Computed values

compound; system; method; remark; result
a free-standing (111) film of 5 cation layers cut from monoclinic (P21/c) ZrO2; with 3 HCl taken up on each face per 49 Å² cell; r2SCAN+rVV10; not checked against measurements; "effective coordination number (ECoN) of cation layer 1, counted from the surface (average of the two surfaces) 6.6; effective coordination number (ECoN) of cation layer 2, counted from the surface (average of the two surfaces) 6.7; effective coordination number (ECoN) of cation layer 3, counted from the surface (average of the two surfaces) 6.8"
amorphous Si3N4, surface groups: 4.3 NH2/nm² + 4.3 NH/nm²; "reaction [C2H3O2]* + Mo(NtBu)2(NMe2)2 → NMe2* + [C2H3O2]Mo(NtBu)2(NMe2) (Mo(NtBu)2(NMe2)2 = bis(tert-butylimido)bis(dimethylamido)molybdenum) at a full inhibitor layer of acetic acid (bound by AcOH + NH2* → C2H3O2* + NH3; 4.3 per nm²), A = 1.16 nm² per cell"; optB88-vdW//r2SCAN+rVV10; "not checked against measurements; an unconfirmed saddle; crowded by its periodic images; its edge-sharing tetrahedra may be unusually reactive; one patch of a glass that a learned potential made; other bonds change too; the slab has a lower form"; activation barrier relative to the adsorbed state 2.34 eV
bare (0001) face of ruthenium; "reaction Ru(EtCp)(NC4H4) → Ru(EtCp)* + NC4H4* (Ru(EtCp)(NC4H4) = (ethylcyclopentadienyl)(pyrrolyl)ruthenium) at a full inhibitor layer of butanethiol (bound by BuSH → C4H9S* + ½ H2; 5.7 per nm²), less one molecule per cell,, supercell area 1.57 nm², p_gas = 10 Pa"; transition-state theory on r2SCAN+rVV10; "not checked against measurements; an unconfirmed saddle; the inhibitors move aside, over an unknown barrier; the top may be a constrained point on the way into the layer; with estimated vibrations"; "log10 of the net rate per site in s⁻¹ at 150 °C, ignoring competing reactions -25.7; log10 of the net rate per site in s⁻¹ at 250 °C, ignoring competing reactions -21.0; log10 of the net rate per site in s⁻¹ at 350 °C, ignoring competing reactions -17.9"
bare (110) face of molybdenum; "reaction Mo(NtBu)2(NMe2)2 → Mo(NtBu)(NMe2)2* + NtBu* (Mo(NtBu)2(NMe2)2 = bis(tert-butylimido)bis(dimethylamido)molybdenum) at a full inhibitor layer of butanethiol (bound by BuSH → C4H9S* + ½ H2; 5.9 per nm²), supercell area 1.54 nm², p_gas = 10 Pa"; transition-state theory on rev-vdW-DF2//r2SCAN+rVV10; "not checked against measurements; a surface atom is drawn up, over an unknown barrier; from a constrained structure, not a true saddle; the top may be a constrained point on the way into the layer; with estimated vibrations"; log10 of the surface reaction rate constant relative to the adsorbed state, k in s⁻¹, T = 250 °C -74.4
amorphous SiO2 with 4.1 OH per nm²; "reaction O-H* + Hf(OtBu)4 → O-Hf(OtBu)3* + tBuOH (Hf(OtBu)4 = tetrakis(tert-butoxo)hafnium) at a full inhibitor layer of butylphosphonic acid (bound by BuPO3H2 + OH* → PC4H10O3* + H2O; 3.4 per nm²), less one molecule per cell,, 1.45 nm² cell"; HSE06-D3(BJ)//r2SCAN+rVV10; "not checked against measurements; one patch of a glass that a learned potential made; the separated products may be too high; the slab has a lower form"; ΔE_rxn (separated reactants → separated products) 0.38 eV
alpha-Ge; substitutional nitrogen impurity (N_Ge), minimum-energy configuration at every charge state; HSE06; -; "thermodynamic transition level ε(0/-1) relative to the valence band maximum at a hydrostatic volumetric strain of -1.5% 0.405 eV; thermodynamic transition level ε(0/-1) relative to the valence band maximum at a hydrostatic volumetric strain of +1.5% 0.361 eV; Ev-referenced 0/-1 charge-state transition energy at -2% biaxial strain in the (001) plane, most favourable orientation 0.302 eV; Ev-referenced 0/-1 charge-state transition energy at +2% biaxial strain in the (001) plane, most favourable orientation 0.154 eV; (0/-1) charge transition level above the VBM at -1% strain under uniaxial stress along [110], most favorable defect orientation 0.262 eV; (0/-1) charge transition level above the VBM at +1% strain under uniaxial stress along [110], most favorable defect orientation 0.264 eV"
the gas-phase ion-pair formation e⁻ + YHEt2 → YEt2⁺ + H⁻ + e⁻; -; ωB97M-V//ωB97X-D3(BJ); not checked against measurements; thermochemical threshold at 0 K 7.53 eV
Cl-terminated m-HfO2(-111) (9.2 Cl nm⁻²); reaction Hf(C2H5)3* + Cl* → Hf vacancy + HfCl(C2H5)3(g) at a top Hf atom (originally bonded to 4 O and 3 Cl), surface area of 1.31 nm² per cell; r2SCAN+rVV10; "not checked against measurements; includes the strain of a crowded layer; may include a rearrangement of the surface"; energy required for desorption of the etch product 1.61 eV
amorphous TiO2; reaction Ti-O + H2 → Ti-H + H-O of one molecule with one Ti-O bond, at one 1.92 Å bond picked as typical, with the attacked Ti bonded to 6 O, and the leaving O to 3 Ti at angles of 97° and 155° to the bond; r2SCAN on r2SCAN+rVV10 geometries; "barely checked against measurements; a learned potential made the glass; other bonds change too; probably about 0.2 eV too low, to judge by coupled cluster on molecules; the search is unsure in glasses with a metal; reducing the cations instead may be far more favourable; the attacked bond doesn't fully break"; "energy of the activated complex relative to the free gas and the bare glass 2.20 eV; E_act with respect to the molecule's most favorable state next to the bond 1.39 eV"
adsorbate-free Ir (111) facet; "Cl atom (in Cl5W; bonded to W, and to Ir of the surface; one of 4 alike) of reacted WCl6 (split into Cl5W (on Ir) and Cl (on Ir)), at a coverage of 0.98/nm²"; r2SCAN ΔSCF on r2SCAN+rVV10 geometries; "not checked against measurements; other products may be lower"; "Cl 2p3/2 core-level shift (CLS) from Cl bound to W in gas-phase WCl6 after conversion to the vacuum scale by adding the adsorbate-free surface's work function -1.91 eV; Cl 2p3/2 BE shift, initial-state part (adsorbate-free surface WF added, reference: Cl bonded to W in gas-phase WCl6) 0.42 eV; Cl 2p3/2 BE shift due to final-state effects, referenced to Cl bound to W in WCl6 vapor (WF of the adsorbate-free surface added to the BE) -2.33 eV"
Al(dmap)(CH3)2 adsorbed on Al/Ni-terminated NiAl(110); dmap: 1-dimethylamino-2-propoxide; optB88-vdW//rev-vdW-DF2; the same calculation in rev-vdW-DF2 missed its lab check on binding energies; "ΔG_ads (harmonic approximation, 200 °C, 10 Pa) -0.13 eV; ΔG_ads (harmonic approximation, 300 °C, 10 Pa) 0.16 eV; ΔG_ads (harmonic approximation, 400 °C, 10 Pa) 0.44 eV"
the aqueous cleavage of the Si-Ge bond of SiHF2-GeH3 (a cluster model of SiGe) by F⁻; 3 further explicit waters, etchant at 1 mol/L, associative path; DLPNO-CCSD(T)/CBS//B3LYP-D4 plus ωB97M-V/SMD solvation; "this method missed its lab check; in ωB97M-V/SMD it lies below a neighboring minimum, so is no barrier from that side"; "ΔG‡(TS2) with respect to the separated reactants for Si–O bond formation at 25 °C 26.2 kJ/mol; ΔG_TS4 relative to the sum of the isolated reactants (transfer of 2 H, T = 25 °C) 15.2 kJ/mol"